First-principles data

bilayer of α-In₂Se₃-type Al₂Se₃ (fourfold side down) on α-In₂Se₃-type Al₂Se₃ (fourfold side up) sliding from AcBbA BcCaB to AcBbA CaAbC stacking, atomic planes listed from the bottom, A/B/C for anions and a/b/c for cations | DFT-LDA (remark: not checked against measurements; a change to the β form may be easier than sliding) | sliding barrier 12.98 meV per unit cell | sliding barrier per area 1.088 meV/Å²